First-principles data

When the gas-phase EI fragmentation IrOCl4 + e⁻ → [IrOCl3]⁺ + Cl + 2e⁻ is calculated with CCSD(T)//ωB97X-D3(BJ) (remark: not checked against measurements; some of this molecule's thresholds have a large triples correction), the thermochemical threshold at 0 K is 11.33 eV.
When the gas-phase ion-pair formation e⁻ + SnF4(NCMe) → SnF3(NCMe)⁺ + F⁻ + e⁻ (NCMe: acetonitrile) is calculated with ωB97M-V//ωB97X-D3(BJ) (remark: not checked against measurements), the thermochemical threshold at 0 K is 8.79 eV.
We ran ωB97M-V//ωB97X-D3(BJ) on the gas-phase ion-pair formation e⁻ + ZrEtCl3 → ZrCl3⁻ + C2H5⁺ + e⁻ (remark: not checked against measurements; a ground state's spin is unsure) and found that its thermochemical threshold at 0 K is 9.37 eV.
We ran ωB97M-V//ωB97X-D3(BJ) on the gas-phase dissociative electron attachment e⁻ + SiCl3(acac) → SiCl3⁻ + acac (acac: acetylacetonato) (remark: not checked against measurements) and found that its thermochemical threshold at 0 K is 1.20 eV.
When the gas-phase EI fragmentation GeCl3(O2CH) + e⁻ → [GeCl2(O2CH)]⁺ + Cl + 2e⁻ is calculated with r2SCAN-D4//ωB97X-D3(BJ) (remark: not checked against measurements), the thermochemical threshold at 0 K is 11.39 eV.
We ran r2SCAN-D4//ωB97X-D3(BJ) on the gas-phase dissociative ionization e⁻ + YMeCl2 → YMeCl + Cl⁺ + 2 e⁻ (remark: not checked against measurements) and found that its thermochemical threshold at 0 K is 18.35 eV.
When the gas-phase dissociative ionization e⁻ + MnCpF → MnF⁺ + Cp + 2 e⁻ is calculated with PBE0-D3(BJ)//ωB97X-D3(BJ) (remark: not checked against measurements), the thermochemical threshold at 0 K is 11.24 eV.
When the gas-phase dissociative electron attachment e⁻ + Cu(acac)(OH2) → Cu(acac)⁻ + H2O (acac: acetylacetonato) is calculated with r2SCAN-D4//ωB97X-D3(BJ) (remark: not checked against measurements), the thermochemical threshold at 0 K is 0.27 eV.
We ran PBE0-D3(BJ)//ωB97X-D3(BJ) on the ionizing electron–Se(NH2)2 collision in the gas phase that yields the Se(NH2) cation, a neutral NH2 fragment and 2 free electrons (remark: not checked against measurements) and found that its thermochemical threshold at 0 K is 10.85 eV.
We ran B2GP-PLYP-D3(BJ)//ωB97X-D3(BJ) on the gas-phase dissociative ionization e⁻ + Si(CF3)Cl → Si(CF3)⁺ (rearranged) + Cl + 2 e⁻ (remark: not checked against measurements) and found that its thermochemical threshold at 0 K is 10.96 eV.
We ran PBE0-D3(BJ)//ωB97X-D3(BJ) on the gas-phase dissociative ionization e⁻ + AlCl3(NHMe2) → AlCl2(NHMe2)⁺ + Cl + 2 e⁻ (remark: not checked against measurements) and found that its thermochemical threshold at 0 K is 11.20 eV.
We ran PBE0-D3(BJ)//ωB97X-D3(BJ) on the gas-phase ion-pair formation e⁻ + triaz → (CH3)2CHNN⁻ (as loosely held pieces) + NiPr⁺ (rearranged) + e⁻ (parent molecule: the neutral radical of the 1,3-diisopropyltriazenido ligand) (remark: not checked against measurements) and found that its thermochemical threshold at 0 K is 7.75 eV.
When F⁺ fragment ion production via e⁻ + BrF5 → BrF4 + F⁺ + 2e⁻ in the gas phase is calculated with B2GP-PLYP-D3(BJ)//ωB97X-D3(BJ) (remark: not checked against measurements), the thermochemical threshold at 0 K is 19.67 eV.
We ran B2GP-PLYP-D3(BJ)//ωB97X-D3(BJ) on the gas-phase dissociative electron attachment e⁻ + Te(OH)(OMe) → Te(OH) + OCH3⁻ (remark: not checked against measurements) and found that its thermochemical threshold at 0 K is 0.86 eV.
When the gas-phase dissociative electron attachment e⁻ + ZnMe(iBu) → Zn(iBu) + CH3⁻ is calculated with B2GP-PLYP-D3(BJ)//ωB97X-D3(BJ) (remark: not checked against measurements), the thermochemical threshold at 0 K is 3.07 eV.
We ran CCSD(T)//ωB97X-D3(BJ) on the gas-phase ion-pair formation e⁻ + CuCp → Cu⁺ + Cp⁻ + e⁻ (remark: not checked against measurements) and found that its thermochemical threshold at 0 K is 8.56 eV.
We ran CCSD(T)//ωB97X-D3(BJ) on the gas-phase DEA reaction LuCl3 + e⁻ → LuCl2⁻ + Cl (remark: not checked against measurements) and found that its thermochemical threshold at 0 K is 3.34 eV.
When the gas-phase dissociative ionization e⁻ + MoH(CO)4 → Mo(CO)4 + H⁺ + 2 e⁻ is calculated with CCSD(T)//ωB97X-D3(BJ) (remark: not checked against measurements), the thermochemical threshold at 0 K is 15.28 eV.
When Br⁺ fragment ion production via e⁻ + SiHBr2I → SiHBrI + Br⁺ + 2e⁻ in the gas phase is calculated with CCSD(T)//ωB97X-D3(BJ) (remark: not checked against measurements), the thermochemical threshold at 0 K is 15.46 eV.
When the gas-phase ion-pair formation e⁻ + Pt(PMe3) → Pt⁻ + PMe3⁺ + e⁻ is calculated with r2SCAN-D4//ωB97X-D3(BJ) (remark: not checked against measurements; includes a large, rough spin-orbit shift), the thermochemical threshold at 0 K is 8.94 eV.
When the gas-phase dissociative electron attachment e⁻ + SiCl3(NHtBu) → SiCl2(NHtBu) + Cl⁻ is calculated with ωB97M-V//ωB97X-D3(BJ) (remark: not checked against measurements), the thermochemical threshold at 0 K is 1.26 eV.
We ran r2SCAN-D4//ωB97X-D3(BJ) on the gas-phase dissociative ionization e⁻ + Al(nPr)Cl → AlCl + nPr⁺ (rearranged) + 2 e⁻ (remark: not checked against measurements) and found that its thermochemical threshold at 0 K is 8.64 eV.
We ran PBE0-D3(BJ)//ωB97X-D3(BJ) on the reaction FeF(CO)3(g) + e⁻ → FeF(CO)2⁻(g) + CO⁺(g) + e⁻ (remark: not checked against measurements; a ground state's spin is unsure) and found that its thermochemical threshold at 0 K is 12.95 eV.
When the gas-phase ion-pair formation e⁻ + SeH(OtBu) → SeH⁻ + OtBu⁺ (rearranged) + e⁻ is calculated with ωB97M-V//ωB97X-D3(BJ) (remark: not checked against measurements), the thermochemical threshold at 0 K is 5.91 eV.
We ran CCSD(T)//ωB97X-D3(BJ) on the gas-phase ion-pair dissociation e⁻ + PtBr(CO) → Pt(CO)⁺ + Br⁻ + e⁻ (remark: not checked against measurements) and found that its thermochemical threshold at 0 K is 8.52 eV.
We ran ωB97M-V//ωB97X-D3(BJ) on the gas-phase dissociative electron attachment e⁻ + GaH2(NHMe) → GaH2 + NHMe⁻ (remark: not checked against measurements) and found that its thermochemical threshold at 0 K is 3.27 eV.
We ran PBE0-D3(BJ)//ωB97X-D3(BJ) on F⁺ fragment ion production via e⁻ + TiF4(C2H4) → TiF3(C2H4) + F⁺ + 2e⁻ in the gas phase (remark: not checked against measurements) and found that its thermochemical threshold at 0 K is 22.48 eV.
When the gas-phase dissociative electron attachment e⁻ + Ga(O)Me → GaO + CH3⁻ is calculated with B2GP-PLYP-D3(BJ)//ωB97X-D3(BJ) (remark: not checked against measurements), the thermochemical threshold at 0 K is 3.16 eV.
When the gas-phase DEA channel TiF3(OH) + e⁻ → TiF3 + OH⁻ is calculated with B2GP-PLYP-D3(BJ)//ωB97X-D3(BJ) (remark: not checked against measurements), the thermochemical threshold at 0 K is 2.86 eV.
When the gas-phase ion-pair formation e⁻ + Hf(OiPr) → Hf⁺ + OiPr⁻ + e⁻ is calculated with PBE0-D3(BJ)//ωB97X-D3(BJ) (remark: not checked against measurements; an atom's spin-orbit lowering may be too small), the thermochemical threshold at 0 K is 10.13 eV.
We ran PBE0-D3(BJ)//ωB97X-D3(BJ) on the gas-phase dissociative electron attachment e⁻ + n-C5H12 → nPr⁻ + C2H5 (parent molecule: pentane) (remark: not checked against measurements) and found that its thermochemical threshold at 0 K is 3.75 eV.
We ran B2GP-PLYP-D3(BJ)//ωB97X-D3(BJ) on the gas-phase ion-pair dissociation e⁻ + PtI3 → PtI2⁺ + I⁻ + e⁻ (remark: not checked against measurements) and found that its thermochemical threshold at 0 K is 7.77 eV.